Computed values

cubic cobalt aluminide in No. 221, (123)[11-1] shear loading, all other σij = 0 | r2SCAN meta-GGA (remark: run without spin, though a magnetic state lies lower at the highest stress) | strain normal to the shear plane at 1.4% shear strain -0.1 % | strain normal to the shear plane at 3.5% shear strain -0.1 % | strain normal to the shear plane at 7% shear strain 0.0 % | strain normal to the shear plane at 10.5% shear strain 0.3 % | strain normal to the shear plane at 14% shear strain 0.8 % | strain normal to the shear plane at 17.5% shear strain 1.5 %
CdSe in P63mc, wurtzite structure, in shear on (0001) along [1-100], other stresses relaxed | r2SCAN meta-GGA | strain normal to the shear plane at 21% shear strain -0.5 % | strain normal to the shear plane at 24.5% shear strain -0.9 % | strain normal to the shear plane at 28% shear strain -1.3 % | strain normal to the shear plane at 31.5% shear strain -1.7 % | strain normal to the shear plane at 35% shear strain -2.1 %
TaC in Fm-3m, in shear on (110) along [1-10], other stresses relaxed | r2SCAN meta-GGA (remark: past the first instability in r2SCAN) | strain normal to the shear plane at 10.5% shear strain 1.6 % | strain normal to the shear plane at 14% shear strain 3.0 % | strain normal to the shear plane at 17.5% shear strain 4.8 % | strain normal to the shear plane at 19.8% shear strain 6.3 % | strain normal to the shear plane at 21% shear strain 7.1 % | strain normal to the shear plane at 22.8% shear strain 8.4 %
TiAl in P4/mmm, L10 structure, in biaxial tension in (100), equal strains in the plane, free along its normal | r2SCAN meta-GGA (remark: run without spin, though a magnetic state lies lower at the highest stress) | εzz at εxx = εyy = 10% -11.8 % | εzz at εxx = εyy = 10.5% -12.6 % | εzz at εxx = εyy = 11% -13.6 % | εzz at εxx = εyy = 12% -16.6 %
cubic nickel disilicide in No. 225, fluorite structure, (001)[110] shear, other stress components relaxed | r2SCAN meta-GGA | strain normal to the shear plane at 21% shear strain 3.0 % | strain normal to the shear plane at 24.5% shear strain 3.2 % | strain normal to the shear plane at 28% shear strain 3.4 %
hexagonal beryllium oxide in No. 186, wurtzite, (10-10)[-12-10] shear, all other stress components relaxed | r2SCAN meta-GGA | strain normal to the shear plane at 21% shear strain 3.3 % | strain normal to the shear plane at 24.5% shear strain 4.1 % | strain normal to the shear plane at 28% shear strain 4.9 % | strain normal to the shear plane at 31.5% shear strain 5.6 % | strain normal to the shear plane at 35% shear strain 6.2 %
cubic aluminum arsenide in No. 216, (001)[110] shear loading, all other σij = 0 | r2SCAN meta-GGA | strain normal to the shear plane at 21% shear strain 3.4 % | strain normal to the shear plane at 24.5% shear strain 4.3 % | strain normal to the shear plane at 28% shear strain 5.3 % | strain normal to the shear plane at 31.5% shear strain 6.4 % | strain normal to the shear plane at 35% shear strain 7.5 % | strain normal to the shear plane at 38.5% shear strain 10.5 %